Calculated properties

rhombohedral Ac4FeGa3O12 (#167) | r²SCAN+U | density: 9.12 g/cm3 | ΔE vs. competing phases: 4 meV atom⁻¹
trigonal Al23O7 (#156) | r²SCAN+rVV10 | density: 3.08 g/cm3 | ΔE vs. competing phases: 82 meV atom⁻¹ | atomisation energy per atom: 4.76 eV atom⁻¹ | density of states at the Fermi energy: 0.21 per eV per atom
monoclinic MoTeO6 (#14) | r²SCAN+U | density: 5.50 g/cm3 | ΔE vs. competing phases: 24 meV atom⁻¹
Ca5Ag2Sn4 (Pbam) | r²SCAN | density: 4.97 g/cm3 | ΔE vs. competing phases: 56 meV atom⁻¹ | atomisation energy per atom: 3.25 eV atom⁻¹ | density of states at the Fermi energy: 0.30 per eV per atom
cubic Sc6Ta2C7 (#225) | r²SCAN | density: 6.18 g/cm3 | ΔE vs. competing phases: 41 meV atom⁻¹ | atomisation energy per atom: 6.93 eV atom⁻¹ | density of states at the Fermi energy: 0.26 per eV per atom
scheelite SrWO4 (I41/a) | r²SCAN+rVV10 | density: 6.44 g/cm3 | ΔE vs. competing phases: -106 meV atom⁻¹ | atomisation energy per atom: 6.55 eV atom⁻¹; vs experimental value: density 6.35 g/cm³ (scheelite, calculated from X-ray cell)
CuZn2Si4BN8 (Pmn21) | HSE06 | density: 4.75 g/cm3 | ΔE vs. competing phases: 176 meV atom⁻¹
trigonal MgZrAs2 (#164) | r²SCAN | density: 5.28 g/cm3 | atomisation energy per atom: 4.29 eV atom⁻¹ | density of states at the Fermi energy: 0.218 per eV per atom
triclinic CdZn2Be2S5 (#1) | r²SCAN+rVV10 | density: 3.87 g/cm3 | ΔE vs. competing phases: 27 meV atom⁻¹ | atomisation energy per atom: 3.79 eV atom⁻¹
cubic ZrGe (#225) | r²SCAN | density: 6.65 g/cm3 | ΔE vs. competing phases: 20 meV atom⁻¹ | atomisation energy per atom: 5.64 eV atom⁻¹ | density of states at the Fermi energy: 0.20 per eV per atom
hexagonal TiNb2S6 (#193) | vdW-DF3-opt2 | density: 4.22 g/cm3 | ΔE vs. competing phases: 82 meV atom⁻¹ | density of states at the Fermi energy: 1.04 per eV per atom
trigonal Hf5Ti8Se12S14 (#164) | r²SCAN+rVV10 | density: 5.24 g/cm3 | ΔE vs. competing phases: 46 meV atom⁻¹ | atomisation energy per atom: 5.29 eV atom⁻¹ | density of states at the Fermi energy: 0.20 per eV per atom
monoclinic Ta2NiS6 (#12) | r²SCAN+rVV10 | density: 5.94 g/cm3 | ΔE vs. competing phases: -6 meV atom⁻¹ | atomisation energy per atom: 5.43 eV atom⁻¹ | density of states at the Fermi energy: 0.13 per eV per atom
monoclinic La4NiRu2Si (#6) | r²SCAN+rVV10 | density: 7.43 g/cm3 | ΔE vs. competing phases: 107 meV atom⁻¹ | atomisation energy per atom: 5.39 eV atom⁻¹ | density of states at the Fermi energy: 0.44 per eV per atom
hexagonal Hf3InB5 (#187) | r²SCAN | density: 10.80 g/cm3 | ΔE vs. competing phases: 25 meV atom⁻¹ | atomisation energy per atom: 6.74 eV atom⁻¹ | density of states at the Fermi energy: 0.25 per eV per atom
trigonal CoMnTe2 (#164) | r²SCAN | density: 7.15 g/cm3 | ΔE vs. competing phases: 107 meV atom⁻¹ | atomisation energy per atom: 3.38 eV atom⁻¹ | density of states at the Fermi energy: 0.27 per eV per atom